Li₃Ta₂NbCo₃Al₃ (Imm2, No. 44) by r2SCAN+rVV10 → mixing energy relative to LiTaCoAl and LiNbCoAl in the F4̄3m structure -0.241 meV per atom